Computed values

| formula | space group | system | theory | remark | resistivity times mean free path, ρλ (along c) [10⁻¹⁶ Ω m²] |
|---|---|---|---|---|---|
| TaSe₂ | P6₃/mmc | under an applied pressure of 1 GPa | PBE+D3(BJ) | - | 48.51 |
| MoWTiC₂ | R3m | - | DFT-PBE | - | 9.278 |
| GaTi₂ | P6₃/mmc | - | DFT-PBE | - | 6.382 |
| HfZr2CN2 | P3m1 | - | DFT-PBEsol | - | 9.352 |
| Ta₂ZrC₃ | P-3m1 | - | DFT-PBEsol | - | 9.737 |
| AlAg | R-3m | - | DFT-PBEsol | - | 11.85 |
| AlTa | P4/mmm | - | DFT (r2SCAN) | - | 9.264 |
| YNi2B2C | I4/mmm | at 6 GPa | DFT-PBE | - | 12.70 |
| rhombohedral Sb | R-3m | under an applied pressure of 3 GPa | DFT-PBE | doubtful: the k-mesh, or the interpolation on it, may be too coarse | 98.37 |
| Al₃AuLa | I4mm | - | DFT-PBE | - | 23.52 |
| Co₂HfSi₂ | I4/mmm | - | DFT-PBEsol | - | 8.159 |
| CdI2-type PdTe₂ | - | - | rev-vdW-DF2 | doubtful | 15.00 |
| Cu₃Ni | R-3m | - | DFT-PBEsol | - | 10.26 |
| hexagonal WC | P-6m2 | - | DFT (LDA) | - | 27.34 |
| Nb₂WCN₂ | P-6m2 | - | DFT-PBEsol | - | 141.6 |
| hexagonal close-packed Lu | - | under an applied pressure of 4 GPa | DFT-PBEsol | - | 5.545 |